Computed values

Sc4PdAu2Zn [R-3m] was studied in r2SCAN, where its absolute value of eQV_zz/h at the zinc nucleus equals 3.22 MHz and its position of the highest-frequency peak in the zinc NQR spectrum equals 0.967 MHz. Within r2SCAN+rVV10, Br8 Hg1 Pb4 [C2/m, no. 12] is found to have an E_form of -0.90 eV atom⁻¹. Within r2SCAN, Y2AgZn5 [Cmcm] is found to have a CIELAB lightness L* of 82, a colour parameter a* of 3, a b* value of 11 and a CIELAB chroma of 11. Within r2SCAN, B2 Co8 Ni1 Si4 [I-42m, no. 121] is found to have a per-atom electron population of the occupied Co(3d) states of 7.9, an EF-referenced center of mass of the occupied Co 3d partial DOS of -2.53 eV, a per-atom electron population of the occupied Ni(3d) states of 8.9, an EF-referenced center of mass of the occupied Ni 3d partial DOS of -2.82 eV, a per-atom electron population of the occupied Si(3p) states of 3.0 and an EF-referenced center of mass of the occupied Si 3p partial DOS of -4.82 eV.